Zn2PF (No. 187)
functional: DFT-LDA
formation energy: -0.88 eV/atom

MgAuN (F-43m)
functional: PET-OMat-S (machine-learned potential)
formation energy: 0.33 eV/atom

TlInBi2 (No. 123)
functional: PET-MAD-S 1.6 (machine-learned potential)
formation energy: 0.06 eV/atom

ZnPb2SnO5 (No. 156)
functional: rev-vdW-DF2
formation energy: -1.24 eV/atom

La2TiAlS6 (No. 123)
functional: DFT (PBE)
formation energy: -1.50 eV/atom

HfZrGe2O8 (No. 25)
functional: DFT (PBE)
remark: doubtful: it includes the strain energy of another functional's geometry
formation energy: -2.28 eV/atom

ZnCdIn4O8 (No. 216)
functional: DFT (PBEsol)
formation energy: -1.55 eV/atom

AlGaSb2 (No. 156)
functional: DFT-LDA
formation energy: -0.14 eV/atom

PbAl2ZrO6 (No. 155)
functional: DFT (r2SCAN)
formation energy: -2.85 eV/atom

Sc2InGaO6 (No. 187)
functional: rSCAN
remark: doubtful: it includes the strain energy of another functional's geometry
formation energy: -2.85 eV/atom

La3Ru4Fe4B6 (Fmm2)
functional: DFT (r2SCAN)
remark: doubtful: it includes the strain energy of another functional's geometry
formation energy: -0.30 eV/atom

AgCrMo2O8 (No. 15)
functional: PBE+U
formation energy: -1.86 eV/atom

Tl2Cd2Cl3I3 (No. 115)
functional: r2SCAN+SOC
remark: doubtful: it includes the strain energy of another functional's geometry
formation energy: -0.95 eV/atom

In5GaN6 (P3m1)
functional: DFT (PBEsol)
formation energy: -0.06 eV/atom

HfZr3Si4 (No. 51)
functional: DFT (PBE)
remark: doubtful: it includes the strain energy of another functional's geometry
formation energy: -0.53 eV/atom

NiAuSn8 (C222)
functional: SevenNet-l3i5 (machine-learned potential)
formation energy: -0.09 eV/atom

Co3Ag3Sn2 (Pmm2)
functional: DFT (PBEsol)
formation energy: 0.20 eV/atom

RbGaCuAs2 (No. 115)
functional: DFT-LDA
formation energy: -0.19 eV/atom

3R-MoSSe
functional: DFT-LDA
formation energy: -0.91 eV/atom

Na3AuI4 (No. 166)
functional: DFT (PBEsol)
remark: doubtful: it includes the strain energy of another functional's geometry
formation energy: -1.00 eV/atom

SnHgS2 (No. 160)
functional: rev-vdW-DF2
formation energy: -0.27 eV/atom

Ag3In (P-3m1)
functional: rVV10
remark: doubtful: it includes the strain energy of another functional's geometry
formation energy: 0.08 eV/atom

MgSnN2 (P3m1)
functional: PET-OMat-S+D3(BJ) (machine-learned potential)
formation energy: -0.41 eV/atom

ZrFe4Si2 (P42/mnm)
functional: DFT (PBE)
formation energy: -0.51 eV/atom

rock-salt YSb (No. 225)
functional: DFT (PBE)
formation energy: -1.19 eV/atom
measured: formation enthalpy = -50 kcal/mol (NaCl type)

IrCo2Ag (No. 156)
functional: DFT (r2SCAN)
remark: doubtful: it includes the strain energy of another functional's geometry
formation energy: 0.20 eV/atom

cubic K2PtI6
functional: PET-OMat-S (machine-learned potential)
formation energy: -0.89 eV/atom

ScB5P6 (No. 38)
functional: PBE+D3(BJ)
formation energy: 0.19 eV/atom

HfTaTe4 (No. 10)
functional: DFT (PBE)
remark: doubtful: it includes the strain energy of another functional's geometry
formation energy: -0.56 eV/atom

PbCd4S4Se (No. 119)
functional: DFT-LDA
formation energy: -0.56 eV/atom

Co4GeSi3 (No. 4)
functional: DFT (PBEsol)
formation energy: -0.53 eV/atom

Cd6S4SeTe (No. 156)
functional: AM05
formation energy: -0.53 eV/atom